a bilayer of H-WSeTe (Se-W-Te from the bottom) on H-WSeTe (Te-W-Se from the bottom) in AbA BcB stacking (stacking sequence read from the bottom up, capital letters denote anions) was studied in r2SCAN+rVV10 (remark: not checked against measurements), where its valence band maximum relative to the vacuum above (at Γ) equals -4.323 eV, its share of the valence band maximum on layer 1 from the bottom equals 47 %, its share of the valence band maximum on layer 2 from the bottom equals 53 %, its conduction band minimum relative to the vacuum above (at K) equals -3.364 eV, its share of the conduction band minimum on layer 1 from the bottom equals 100 % and its share of the conduction band minimum on layer 2 from the bottom equals 0.00 %.

a bilayer of MoSiGeN4 (N-Ge-N-Mo-N-Si-N from the bottom) on MoSiGeN4 (N-Si-N-Mo-N-Ge-N from the bottom) in AbBcBbA BaAcAaB stacking (stacking sequence read from the bottom up, capital letters denote anions) was studied in optB86b-vdW (remark: not checked against measurements), where its valence band maximum relative to the vacuum above equals -5.245 eV and its conduction band minimum relative to the vacuum above equals -4.015 eV.

Within r2SCAN+rVV10, a bilayer of GaSe-type Ga2SSe (Se-Ga-Ga-S from the bottom) on PtSe2 in AbC AccA stacking (site order bottom to top, uppercase = anion, coherently strained layers) (remark: not checked against measurements) is found to have a valence band maximum relative to the vacuum above (at 0.21 of the way from Γ to K) of -5.808 eV, a share of the valence band maximum on layer 1 from the bottom of 63 %, a share of the valence band maximum on layer 2 from the bottom of 37 %, a conduction band minimum relative to the vacuum above (at 0.48 of the way from Γ to M) of -4.364 eV, a share of the conduction band minimum on layer 1 from the bottom of 95 % and a share of the conduction band minimum on layer 2 from the bottom of 5 %.

a 2-QL In$_2$S$_3$ film (α-In$_2$Se$_3$ prototype) with AbBcA–BaCcB stacking and an octahedral–octahedral interface (under a normal load of 4 GPa, stacking sequence read from the bottom, uppercase = anion) was studied in rev-vdW-DF2 (remark: not checked against measurements; a layer's own planes slip at some shifts, so it may keep its form only by symmetry), where its valence band maximum relative to the vacuum above equals -5.273 eV and its conduction band minimum relative to the vacuum above equals -4.694 eV.

Within DFT-LDA, a bilayer of α-In2Se3-type Al2Te3 (fourfold side down) in AbBcA CaAbC stacking (stacking sequence read from the bottom up, capital letters denote anions) (remark: not checked against measurements; rough, as the gap is nearly or fully closed) is found to have a valence band maximum relative to the vacuum above of -5.699 eV and a conduction band minimum relative to the vacuum above of -5.704 eV.

Within rev-vdW-DF2 with spin-orbit coupling, the SnSSe-on-SnSe$_2$ bilayer, AbC BcA stacked, with the SnSSe layer ordered S-Sn-Se upward (site order bottom to top, uppercase = anion, coherently strained layers) (remark: not checked against measurements) is found to have a valence band maximum relative to the vacuum above (at Γ) of -5.709 eV, a share of the valence band maximum on layer 1 from the bottom of 100 %, a share of the valence band maximum on layer 2 from the bottom of 0.00 %, a conduction band minimum relative to the vacuum above (at M) of -5.503 eV, a share of the conduction band minimum on layer 1 from the bottom of 24 % and a share of the conduction band minimum on layer 2 from the bottom of 76 %.

a bilayer of GaSe-type GaInS2 (S-In-Ga-S from the bottom) on HfSe2 in AbC AccA stacking (site order bottom to top, uppercase = anion, coherently strained layers) was studied in optB86b-vdW (remark: not checked against measurements), where its valence band maximum relative to the vacuum above equals -5.293 eV and its conduction band minimum relative to the vacuum above equals -4.823 eV.

an antiparallel bilayer of GaSe-type AlS on PtS2 in AbC BaaB stacking (sites lettered from the bottom, anions in capitals, strained to a common lattice) was studied in HSE06 on r2SCAN+rVV10 geometries (remark: not checked against measurements), where its valence band maximum relative to the vacuum above (at 0.27 of the way from Γ to K) equals -6.550 eV, its share of the valence band maximum on layer 1 from the bottom equals 45 %, its share of the valence band maximum on layer 2 from the bottom equals 55 %, its conduction band minimum relative to the vacuum above (at 0.46 of the way from Γ to M) equals -4.275 eV, its share of the conduction band minimum on layer 1 from the bottom equals 98 % and its share of the conduction band minimum on layer 2 from the bottom equals 2 %.

Within r2SCAN+rVV10, an α-In$_2$Se$_3$-type monolayer of GaInSe$_3$ (Se-Ga-Se-In-Se from the bottom) (reversed polarity (4-fold metal at top), cell clamped to the polar one (4-fold metal at bottom)) (remark: not checked against measurements) is found to have a valence band maximum relative to the vacuum above (at 0.38 of the way from Γ to M) of -5.452 eV and a conduction band minimum relative to the vacuum above (at Γ) of -3.988 eV.

Within rev-vdW-DF2 with spin-orbit coupling, a bilayer of GaSe-type GaInS2 (S-Ga-In-S from the bottom) on GaSe in AbbA CbbC stacking (site order bottom to top, uppercase = anion, coherently strained layers) (remark: not checked against measurements) is found to have a valence band maximum relative to the vacuum above (at 0.14 of the way from Γ to K) of -6.133 eV, a share of the valence band maximum on layer 1 from the bottom of 69 %, a share of the valence band maximum on layer 2 from the bottom of 31 %, a conduction band minimum relative to the vacuum above (at Γ) of -4.959 eV, a share of the conduction band minimum on layer 1 from the bottom of 16 % and a share of the conduction band minimum on layer 2 from the bottom of 84 %.

Within r2SCAN+rVV10, a bilayer of WSiGeN4 (N-Si-N-W-N-Ge-N from the bottom) on WSi2N4 in AbBcBbA CaAbAaC stacking (sites lettered from the bottom, anions in capitals, strained to a common lattice) (remark: not checked against measurements) is found to have a valence band maximum relative to the vacuum above (at Γ) of -5.677 eV, a share of the valence band maximum on layer 1 from the bottom of 7 %, a share of the valence band maximum on layer 2 from the bottom of 93 %, a conduction band minimum relative to the vacuum above (at K) of -3.788 eV, a share of the conduction band minimum on layer 1 from the bottom of 100 % and a share of the conduction band minimum on layer 2 from the bottom of 0.00 %.

AgGaP$_2$S$_6$ (monolayer, CuInP$_2$S$_6$-type) (polar input structure, geometry optimized) was studied in r2SCAN meta-GGA (remark: not checked against measurements; it has no polar well), where its valence band maximum relative to the vacuum above equals -6.064 eV and its conduction band minimum relative to the vacuum above equals -4.375 eV.

Within r2SCAN+rVV10, a bilayer of GaSe-type Ga2SSe (Se-Ga-Ga-S from the bottom) on GaSe-type Ga2SSe (S-Ga-Ga-Se from the bottom) in AbbA BaaB stacking (sites lettered from the bottom, anions in capitals) (remark: not checked against measurements) is found to have a valence band maximum relative to the vacuum above (at 0.17 of the way from Γ to K) of -6.073 eV, a share of the valence band maximum on layer 1 from the bottom of 50 %, a share of the valence band maximum on layer 2 from the bottom of 50 %, a conduction band minimum relative to the vacuum above (at M) of -3.860 eV, a share of the conduction band minimum on layer 1 from the bottom of 50 % and a share of the conduction band minimum on layer 2 from the bottom of 50 %.

Within optB86b-vdW, a heterostructure of monolayer WSe$_2$ on polar monolayer CuBiP$_2$Se$_6$ ((2×2) on (1×1), polar sheet strained to be commensurate, its out-of-plane polarisation away from the WSe$_2$ stacked on its non-Cu side) (remark: not checked against measurements) is found to have a valence band maximum relative to the vacuum above of -5.274 eV and a conduction band minimum relative to the vacuum above of -4.730 eV.

a bilayer of GaSe-type GaInS2 (S-Ga-In-S from the bottom) on GaSe-type GaInS2 (S-In-Ga-S from the bottom) in AbbA BccB stacking (sites lettered from the bottom, anions in capitals) was studied in HSE06 on r2SCAN+rVV10 geometries (remark: not checked against measurements), where its valence band maximum relative to the vacuum above (at 0.14 of the way from Γ to K) equals -6.848 eV, its share of the valence band maximum on layer 1 from the bottom equals 51 %, its share of the valence band maximum on layer 2 from the bottom equals 49 %, its conduction band minimum relative to the vacuum above (at Γ) equals -4.352 eV, its share of the conduction band minimum on layer 1 from the bottom equals 48 % and its share of the conduction band minimum on layer 2 from the bottom equals 52 %.

AgGaP$_2$Se$_6$ (monolayer, CuInP$_2$S$_6$-type) (polar input structure, geometry optimized) was studied in r2SCAN+rVV10 (remark: not checked against measurements; it has no polar well), where its valence band maximum relative to the vacuum above (at K) equals -5.644 eV and its conduction band minimum relative to the vacuum above (at Γ) equals -4.359 eV.

a bilayer of GaSe-type Ga2SSe (S-Ga-Ga-Se from the bottom) on ZrS2 in AbC AccA stacking (site order bottom to top, uppercase = anion, coherently strained layers) was studied in optB86b-vdW (remark: not checked against measurements), where its valence band maximum relative to the vacuum above equals -5.958 eV and its conduction band minimum relative to the vacuum above equals -5.161 eV.

Within rev-vdW-DF2 with spin-orbit coupling, a bilayer of GaSe-type Ga2SSe (Se-Ga-Ga-S from the bottom) on GaSe in AbbA BccB stacking (site order bottom to top, uppercase = anion, coherently strained layers) (remark: not checked against measurements) is found to have a valence band maximum relative to the vacuum above (at 0.17 of the way from Γ to K) of -5.973 eV, a share of the valence band maximum on layer 1 from the bottom of 46 %, a share of the valence band maximum on layer 2 from the bottom of 54 %, a conduction band minimum relative to the vacuum above (at Γ) of -4.518 eV, a share of the conduction band minimum on layer 1 from the bottom of 31 % and a share of the conduction band minimum on layer 2 from the bottom of 69 %.

Within r2SCAN+rVV10, a parallel bilayer of MgBr2 on SnSe2 in AbC BcA stacking (sites lettered from the bottom, anions in capitals, strained to a common lattice) (remark: not checked against measurements) is found to have a valence band maximum relative to the vacuum above (at 0.25 of the way from Γ to M) of -6.245 eV, a share of the valence band maximum on layer 1 from the bottom of 100 %, a share of the valence band maximum on layer 2 from the bottom of 0.00 %, a conduction band minimum relative to the vacuum above (at M) of -5.157 eV, a share of the conduction band minimum on layer 1 from the bottom of 99 % and a share of the conduction band minimum on layer 2 from the bottom of 1 %.

Within optB86b-vdW, a vertical heterostructure of one ZrS$_2$ monolayer on one polar α-In$_2$Se$_3$-type Al$_2$Se$_3$ monolayer (1×1 on 1×1 supercell, polar layer strained to match, polarization pointing away from ZrS$_2$, which sits on the sixfold-coordinated side) (remark: not checked against measurements) is found to have a valence band maximum relative to the vacuum above of -6.409 eV and a conduction band minimum relative to the vacuum above of -5.480 eV.

a bilayer van der Waals heterostructure of CdCl$_2$ on ZrSe$_2$ with parallel AbC AbC stacking (site order bottom to top, uppercase = anion, coherently strained layers) was studied in rev-vdW-DF2 with spin-orbit coupling (remark: not checked against measurements), where its valence band maximum relative to the vacuum above (at Γ) equals -5.581 eV, its share of the valence band maximum on layer 1 from the bottom equals 100 %, its share of the valence band maximum on layer 2 from the bottom equals 0.00 %, its conduction band minimum relative to the vacuum above (at M) equals -5.261 eV, its share of the conduction band minimum on layer 1 from the bottom equals 99 % and its share of the conduction band minimum on layer 2 from the bottom equals 1 %.

Within r2SCAN+rVV10, the WSi$_2$N$_4$/WSi$_2$N$_4$ bilayer at 0° twist in AbBcBbA BcCaCcB registry (under a normal load of 1 GPa, stacking sequence read from the bottom, uppercase = anion) (remark: not checked against measurements) is found to have a valence band maximum relative to the vacuum above (at Γ) of -5.020 eV, a share of the valence band maximum on layer 1 from the bottom of 93 %, a share of the valence band maximum on layer 2 from the bottom of 7 %, a conduction band minimum relative to the vacuum above (at K) of -2.951 eV, a share of the conduction band minimum on layer 1 from the bottom of 0.00 % and a share of the conduction band minimum on layer 2 from the bottom of 100 %.

a vertical heterostructure of one ZrSe$_2$ monolayer on one polar α-In$_2$Se$_3$-type Al$_2$Se$_3$ monolayer (1×1 on 1×1 supercell, polar layer strained to match, polarization pointing away from ZrSe$_2$, which sits on the sixfold-coordinated side) was studied in HSE06 on r2SCAN+rVV10 geometries (remark: not checked against measurements), where its valence band maximum relative to the vacuum above (at Γ) equals -6.204 eV, its share of the valence band maximum on layer 1 from the bottom equals 0.00 %, its share of the valence band maximum on layer 2 from the bottom equals 100 %, its conduction band minimum relative to the vacuum above (at M) equals -5.028 eV, its share of the conduction band minimum on layer 1 from the bottom equals 5 % and its share of the conduction band minimum on layer 2 from the bottom equals 95 %.

Within HSE06 on r2SCAN+rVV10 geometries, the AbA–BcB stacking of bilayer MoSSe with its S-Mo-Se sheets in S-to-S contact (under a normal load of 4 GPa, stacking sequence read from the bottom, uppercase = anion) (remark: not checked against measurements) is found to have a valence band maximum relative to the vacuum above (at Γ) of -4.816 eV, a share of the valence band maximum on layer 1 from the bottom of 46 %, a share of the valence band maximum on layer 2 from the bottom of 54 %, a conduction band minimum relative to the vacuum above (at K) of -3.797 eV, a share of the conduction band minimum on layer 1 from the bottom of 100 % and a share of the conduction band minimum on layer 2 from the bottom of 0.00 %.